Simulation summary

Calculations on Hf<sub>2</sub>Ta<sub>5</sub>NbC<sub>6</sub> (R3m, rhombohedral) (middle dopant–dopant configuration) with r²SCAN yield an a of 6.325 Å, a unit-cell edge length c of 30.80 Å and a shortest Nb–Nb distance of 4.409 Å. Calculations on TiNb<sub>2</sub>Mo (Fm-3m, cubic) with PBEsol yield a near-Fermi-level density of states (DOS, window half-width ≈ 0.4 eV) of 1.349 states/eV per atom. Calculations on a (100)-oriented Al2MnWO8 surface (Cmmm, no. 65) (9.3-Å-thick slab) with HISS (remark: doubtful: the result may owe much to the strain of another method's geometry) yield an E<sub>vac</sub> − E<sub>CBM</sub> of 6.51 eV. With PBEsol, we obtain for BaSrF<sub>2</sub>(11-20) (R-3m, rhombohedral) (slab thickness = 8.8 Å) a near-Fermi-level density of states (DOS, window half-width ≈ 0.2 eV) of 0.332 states/eV per atom. Calculations on a (001) slab of La<sub>3</sub>RhSe<sub>2</sub> (film thickness ~9 Å, plane indexed on the ordered lattice, Te replacing the outermost Se atoms) with BLYP yield a near-Fermi-level density of states (DOS, window half-width ≈ 0.2 eV) of 0.820 states/eV per atom. With PBEsol, we obtain for a neutral vanadium vacancy (Vac<sub>V</sub>) (site 1 of 2) in Ta<sub>2</sub>WV<sub>3</sub>C<sub>6</sub> (C2/m, monoclinic) (simulation box of 24 atoms) a near-Fermi-level density of states (DOS, window half-width ≈ 0.4 eV) of 0.429 states/eV per atom. Calculations on CaNiO<sub>3</sub>(11-20) (R-3c, rhombohedral) (slab thickness = 8.0 Å) with HSE06 (remark: doubtful) yield a computed band gap of 0.90 eV. Calculations on a two-dimensional (2D) nanosheet of Sb<sub>6</sub>S<sub>4</sub>Te<sub>5</sub> (Cm, monoclinic) (1L nanosheet) with rVV10 yield a computed lowest direct band-gap energy E<sub>dir</sub> of 0.910 eV.